DFT results

formula; method; remark; activation barrier from the adsorbed reactant [eV]
reaction Ir(EtCp)* → Ir(cyclo[C(CHCH3)CHCHCHCH])* + H* on Ir(111); optB88-vdW//rev-vdW-DF2; the same calculation in rev-vdW-DF2 missed its lab check; 0.81
scission of surface-bound CCHCCHCHCC into surface-bound CHCCHCHCC and a carbon adatom on Ru(10-11); optB88-vdW//rev-vdW-DF2; the same calculation in rev-vdW-DF2 missed its lab check; 1.06
the reaction Al(CH3CH(CH2)CH3)(Cp)* → Al(CH3CH(CH2)CH3)* + (Cp)* on Al-terminated Al3Ta(110); optB88-vdW//rev-vdW-DF2; the same calculation in rev-vdW-DF2 missed its lab check; 0.57
dissociation of adsorbed Al(CH₃)Cl into adsorbed Al(CH₃) and an adsorbed Cl atom on Al-terminated γ-TiAl(110); optB88-vdW//rev-vdW-DF2; the same calculation in rev-vdW-DF2 missed its lab check; 0.15